Computed values

optB88-vdW predicts that a neutral oxygen-site vacancy (v(O)) (site 4 of 5) in MnVCa2O7 (space group Cm) (vs. pure elements, 33 atoms/cell) (remark: doubtful: it includes the strain energy of another functional's geometry) has a defect formation enthalpy ΔHf of 2.87 eV. rev-vdW-DF2 predicts that In2CuSb2 (space group P2_1/c) (remark: doubtful: it includes the strain energy of another functional's geometry) has an enthalpy of formation of 0.05 eV atom⁻¹. HSE06+D3 predicts that a nanosheet of MoWS2Te2 (space group P2/m) (N = 3 layers) (remark: doubtful) has an electron affinity (EA) of 3.23 eV. WC predicts that LiNa4I5 (space group Immm) has an electron effective mass of 0.27 m0. HISS gives chalcopyrite ZnGeSb2 (space group I-42d) a harmonic mean of the directional hole effective masses of 0.111 m0. HSE06 gives Ga2IrV4Zr (space group I4/mmm) (remark: doubtful: it includes the strain energy of another functional's geometry) a formation energy referenced to the I4/mmm phases of Zr5IrGa2 and V5IrGa2 of 139.0 meV per atom. optPBE-vdW predicts that the (11-20) surface of Cd4ZnSe2Te3 (space group R3m) (8.8 Å film) (remark: doubtful: it includes the strain energy of another functional's geometry) has a surface energy γ of 0.31 J/m^2. HSE06 gives a neutral Hf-on-Mg antisite in MgHfPd2 (space group P63/mmc) (32-atom cell, from the pure elements) (remark: doubtful: it includes the strain energy of another functional's geometry) a defect formation enthalpy ΔHf of 0.47 eV. rSCAN gives Ni2SiO4 (space group Fd-3m) a calculated largest Eg near the Fermi energy of 2.249 eV and a calculated highest occupied to lowest unoccupied eigenvalue gap of 2.249 eV. PBEsol predicts that silver replacing nickel (AgNi) in NiIr2Zr (space group P4/mmm) (1 in every 8 substituted) has a substitution energy of 1.03 eV. HSE06 gives the (110) facet of RuCaBa2O6 (space group Fm-3m) (slab thickness = 5.9 Å) (remark: not the ground state) a calculated band gap Eg of 1.90 eV. r²SCAN+SOC gives Ge substituting for Sb in ScPd6Sb (space group P4/mmm) (1 in 4) (remark: doubtful: it includes the strain energy of another functional's geometry) a substitution energy of 0.24 eV. PET-MAD-S 1.6 (machine-learned potential) gives CuPtZr4 (space group I422) a V/N of 19.8 Å^3/atom. MGGAC gives Bi3Ir4AsS4 (space group R3) (remark: doubtful) an electron effective mass of 0.69 m0. vdW-DF-cx predicts that the (110) facet of AlCuPtMn (space group F-43m) (slab thickness = 10.6 Å) has a DOS within ~0.2 eV of EF of 0.450 states/eV per atom, a spin polarization around the Fermi energy of -11.39 % and a largest local spin magnetic moment μ_spin of 3.929 Bohr magnetons. PET-OMat-S (machine-learned potential) predicts that a neutral aluminum-site vacancy (VAl) (site 5 of 5) in Al5Ru8Ti3 (space group I4mm) (vs. pure elements, 32 atoms/cell) has a defect formation enthalpy ΔHf of 4.35 eV.